Calculated properties

* H2O adsorbed on Ru(0001) with a precoverage of 2.0 CH2CHCHCH2 nm⁻², 1.02 nm² cell: optB88-vdW//rev-vdW-DF2 (remark: the same calculation in rev-vdW-DF2 missed its lab check on clean surfaces) adsorption energy (negative values indicate binding) -0.48 eV, coverage-induced change in adsorption energy from the clean surface (positive if weaker) 0.12 eV